Formula & Symmetry & Case & Method & Surface energy γ [J m-2] \\
\hline
SrOs2O6 & P-31m & (10-11) surface, 10.2 Å film & DFT-PBEsol & 0.82 \\
vacancy-ordered double perovskite rubidium hexabromopalladate & - & (110)-oriented surface, slab thickness = 7.3 Å & r2SCAN+D3(BJ)-ATM & 0.20 \\